formula	case	functional	remark	Mo 3d5/2 core-level binding energy relative to E_F (calibrated against one experimental peak) [eV]	Mo 3d5/2 core-level shift with respect to the substrate line [eV]
clean Mo(110)	surface Mo atom (bonded to 10 Mo, and to Si of the adsorbate; level with the adsorbate-free surface's top heavy atom) beside intact adsorbed SiCl2, coverage 0.89 per nm²	RPBE ΔSCF on r2SCAN+rVV10 geometries	its lab check passed, but had no case like this; at best metastable, as a reacted form is lower	227.61	-0.28